DFT results

Calculations on Gd–Sc co-doped polar o-phase HfO₂ (Pca2_1) with Gd on 3.12% and Sc on 3.12% of cation sites, compensated by vacancies on 1.56% of O sites (0 GPa, Hf₃₀GdScO₆₃ quasirandom supercell, single configuration) with GGA-PBEsol (remark: not checked against measurements) yield a lattice parameter a of 5.233 Å, a b lattice parameter of 5.030 Å and a c lattice parameter of 5.066 Å.

With r²SCAN+rVV10, we obtain for polar orthorhombic (Pca21) Hf0.5Zr0.5O2 with Ba on 3.12% of the cation sites and compensating vacancies on 1.56% of the O sites (stress-free, one quasi-random Zr16Hf15BaO63 cell) (remark: not checked against measurements) a lattice parameter a of 5.272 Å, a b lattice parameter of 5.043 Å and a c lattice parameter of 5.091 Å.

With r²SCAN+rVV10, we obtain for SrHfO₃ (perovskite, 8 f.u. cell, 4 Ca in place of Sr) (one special quasirandom structure relaxed to zero stress, space group Pm, pseudocubic a ≤ b ≤ c) (remark: not checked against measurements) a lattice parameter a of 4.024 Å, a b-axis lattice constant of 4.027 Å, a unit cell parameter c of 4.035 Å and a volume per f.u. of 65.39 Å³.

Calculations on polar o-HfO₂ with 3.12% of the cations replaced by Ba and 1.56% of the O sites left vacant as compensation (film orientation (001), -1% biaxial strain, Hf₃₁BaO₆₃ simulation cell, one quasi-random structure) with GGA-PBEsol (remark: not checked against measurements) yield a lattice parameter a of 5.196 Å, a b lattice parameter of 4.970 Å and a c lattice parameter of 5.102 Å.